DFT results

| formula | case | theory | remark | surface energy γ (mean of both faces) [J/m^2] | ΔE with bulk hexagonal (P-3m1) as reference [meV per cation] | absolute difference in E_vac between the top and bottom surfaces [eV] |
|---|---|---|---|---|---|---|
| a free-standing (10-10) film of 5 cation layers cut from hexagonal (P-3m1) La2O3 | indexed on a 3.9 × 3.9 × 6.1 Å cell, bare | r2SCAN on r2SCAN+rVV10 geometries | not checked against measurements | 1.4 | 428.3 | 0.03 |